Simulation summary

Calculations on the (011) surface of Ir4GaGe3 (Pm) with r2SCAN (remark: on the GaGe side of (011), with the saddle 0.04 eV below the gas) yield a H$_{2}$O dissociation barrier starting from the gas-phase molecule at the r2SCAN level of 0.00 eV.